r2SCAN+rVV10 gives monoclinic Na₃La₂PuSe₆ [C2/m, monoclinic] a hole effective mass at 8° from the c axis of 46 m0.

r2SCAN+rVV10 gives monoclinic Na₂LiPaSe₄ [P2/m, monoclinic] a mh* at 15° from [101̄] of 0.83 m0, a mh* at 13° from [101] of 1.8 m0 and a hole mass along the b-axis of 2.1 m0.

DFT-r2SCAN gives rhombohedral Na₃MnRh₃S₈ [R3̄m, rhombohedral] an ab-plane hole mass of 2.6 m0 and a hole effective mass along [001] of 1.7 m0.

DFT-r2SCAN gives orthorhombic SrCaGa₄O₈ [Imm2, orthorhombic] a hole effective mass along a of 2.2 m0, a hole effective mass along [001] of 8.3 m0 and a hole mass along the b-axis of 18 m0.

r2SCAN+rVV10 predicts that orthorhombic C₃H₄N₆O₄ [Pna2₁, orthorhombic] has a hole effective mass along [001] of 2.3 m0, a hole effective mass along a of 7.7 m0 and a hole mass along the b-axis of 14 m0.

r2SCAN+rVV10 predicts that monoclinic C₆H₇ClCoN₂O₃ [P2₁/c, monoclinic] has a hole mass along the b-axis of 29 m0.

DFT-r2SCAN gives matlockite-type GdOCl an ab-plane hole mass of 1.6 m0 and a hole effective mass along [001] of 8.4 m0.

r2SCAN+U gives trigonal MnV₂O₆ [P3̄1m, trigonal] an ab-plane hole mass of 3.4 m0 and a hole effective mass along [001] of 3.6 m0.

r2SCAN+rVV10 predicts that triclinic C₉H₂₃N₃Si [P1̄, triclinic] has a hole effective mass at 8° from the c axis of 3.0 m0, a hole mass mh at 8° off the b-axis of 12 m0 and a hole effective mass at 10° from the normal to the bc plane of 24 m0.

r2SCAN+rVV10 gives orthorhombic MoP₂O₈ [P2₁2₁2, orthorhombic] a hole mass along the b-axis of 37 m0.

DFT-r2SCAN predicts that trigonal BaBePH [P3m1, trigonal] has an ab-plane hole mass of 1.0 m0 and a hole effective mass along [001] of 2.2 m0.

r2SCAN+rVV10 predicts that monoclinic CdAl₂I₈ [C2/m, monoclinic] has a hole mass along the b-axis of 0.81 m0, a hole effective mass at 2° from the c axis of 4.9 m0 and a hole effective mass at 2° from the normal to the bc plane of 12 m0.

r2SCAN+U gives orthorhombic FeAsO₄ [Imma, orthorhombic] a hole effective mass along [001] of 1.2 m0, a hole effective mass along a of 9.7 m0 and a hole mass along the b-axis of 20 m0.

r2SCAN+rVV10 predicts that rhombohedral RaThSb₂ [R3̄m, rhombohedral] has an ab-plane hole mass of 0.38 m0 and a hole effective mass along [001] of 0.81 m0.

DFT-r2SCAN predicts that BaCaZnO3 [Cmcm] has a hole effective mass along [001] of 1.7 m0, a hole effective mass along a of 2.7 m0 and a hole mass along the b-axis of 4.5 m0.

r2SCAN+rVV10 gives tetragonal RbEuSb [P4/nmm, tetragonal] an ab-plane hole mass of 30 m0.